Calculated properties

With r2SCAN+D3(BJ)-ATM, we obtain for Pt2S6SeTeTi2 (space group P1, no. 1) a volume per atom of 21 Å3/atom.
With r2SCAN+D3(BJ), we obtain for N3Sc2Y (space group Cmcm, no. 63) an electron band mass of 0.40 mₑ.
With PBEsol+DMFT, we obtain for Ge2NSc2V2 (space group I4/mmm, no. 139) a max. long-lived d moment (PM state) of 0.454 Bohr magnetons and a largest instantaneous d-electron local moment of 1.890 Bohr magnetons.
Calculations on the (11-20) surface plane of CoNiPtSi3 (space group R3m, no. 160) (5.6 Å film) with DFT-HSE06 (remark: doubtful: the cells may differ in a second way, such as a distortion that only some of them made, so their differences needn't come from the stated change) yield a work function of 4.9 eV.
With SevenNet-0 (machine-learned potential), we obtain for Au2Ga2ScY (space group P-3m1, no. 164) a volume per atom of 20 Å3/atom.
Calculations on Zr2TiS3Se3 (space group Cm) with HSEsol yield a calculated bandgap of 0.8 eV.
With DFT-PBEsol, we obtain for the (11-20) surface plane of Hg2Se3Te2Zn3 (space group R3m, no. 160) (8.5 Å film) an E_surf of 0.2 J m⁻².
With PET-OMat-S (machine-learned potential), we obtain for a neutral calcium vacancy in CaGePd2Si (space group P4/nmm, no. 129) (30-atom cell, from the pure elements) a formation energy of 3.1 eV.
With SCAN+rVV10, we obtain for a neutral indium antisite on the gallium site (site 1 of 2) in As3BGaIn (space group P1, no. 1) (24-atom cell, from the pure elements) (remark: doubtful: it includes the strain energy of another functional's geometry) a formation energy of 0.1 eV.
With DFT-PBEsol, we obtain for Zn5S4Te (space group I-4) a Debye temperature (elastic) of 317.3 K.
Calculations on Be2Zn2STe3 (space group Pmm2) with DFT-r2SCAN yield an electron band mass of 0.33 mₑ.
With DFT-PBEsol, we obtain for a neutral scandium antisite on the zirconium site in Bi2FeSc3Zr3 (space group P-62m, no. 189) (27-atom cell, from the pure elements) a formation energy of -0.2 eV.